Computed values

Q: What does PBEsol give for Na$_3$TaS$_4$ (sodium tetrathiotantalate) in I-42m?
A: The volume is 27.9 Å³/atom.

Task: estimate the PET-OMAD-S (machine-learned potential) result for InAl$_2$NP$_2$ in I-4m2.
Answer: elastic constant C11 167.6 GPa, elastic constant C12 63.10 GPa, elastic constant C13 81.79 GPa, elastic constant C33 100.1 GPa and elastic constant C44 -68.15 GPa

Q: What does PET-MAD-S 1.6+D3(BJ) (machine-learned potential) give for SrCu2Te2 in I4/mmm (+2.4% uniaxial strain along [100])?
A: The volume is 24.1 Å³/atom.

Task: estimate the optPBE-vdW result for Ca$_3$SSe$_2$ in P-3m1.
Answer: hole mass (harmonic mean over directions) 0.466 m_e, shear modulus (Hill average) 35.80 GPa, Young's modulus (Hill average) 87.33 GPa, elastic constant C11 97.12 GPa and elastic constant C12 26.26 GPa

Q: What does r²SCAN give for MgIn2SnO6 in R3 (+0.5% uniaxial strain along [1-100])?
A: The volume is 12.0 Å³/atom.

Q: What does r2SCAN+D3(BJ) give for β-divanadium pentoxide (+2.4% [100] uniaxial strain)?
A: The lowest optical phonon at the zone centre (negative if imaginary) is 88.67 cm⁻¹.

Q: What does SevenNet-l3i5 (machine-learned potential) give for VTa$_3$CN$_3$ in P3m1?
A: The volume is 10.5 Å³/atom.

Task: estimate the SOGGA result for IrAlS in Pmn21.
Answer: hole mass (harmonic mean over directions) 0.435 m_e, shear modulus (Hill average) 81.39 GPa, Young's modulus (Hill average) 208.9 GPa, Poisson's ratio (Hill average) 0.283 and longitudinal speed of sound in a polycrystal 5.525 km/s